{"formula": "TaB2 (tantalum diboride)", "sg": "P6/mmm", "case": "cobalt diffusion via vacancies, on Ta's site, paired with a vacancy of Ta", "xc": "PBEsol on r²SCAN geometries", "remark": "not checked against measurements", "solute-vacancy binding energy (positive if they attract) [eV]": -0.25}
{"formula": "TiAl3 (titanium trialuminide)", "sg": "I4/mmm", "case": "platinum diffusion via vacancies, on Al's site, paired with a vacancy of Al", "xc": "r²SCAN", "remark": "not checked against measurements; the host rearranges differently round the pair and the lone vacancy", "solute-vacancy binding energy (positive if they attract) [eV]": 0.44}
{"formula": "Ti5Si3", "sg": "P63/mcm", "case": "Al migration by the vacancy mechanism, on Ti's site, paired with a vacancy of Ti", "xc": "PBEsol on r²SCAN geometries", "remark": "not checked against measurements", "solute-vacancy binding energy (positive if they attract) [eV]": 0.23}
{"formula": "NiAl", "sg": "Pm-3m", "case": "In migration by the vacancy mechanism, on Al's site, paired with a vacancy of Al", "xc": "PBEsol on r²SCAN geometries", "remark": "not checked against measurements", "solute-vacancy binding energy (positive if they attract) [eV]": 0.38}